Calculated properties

Compound & Symmetry & Case & Method & Remark & Result \\
\hline
3R graphite (carbon) & - & neutral V(C), under -0.75% of biaxial strain in the (0001) plane, 32-atom cell & GGA-PBE & doubtful & M_tot per cell 0.445 μB; largest on-site spin moment 0.066 μB \\
Ge₄S₂SeTe & Pm & Bi(Te), 1 in 4 & SevenNet-l3i5 (machine-learned potential) & doubtful: it includes the strain energy of another functional's geometry & ΔE_sub 1.02 eV \\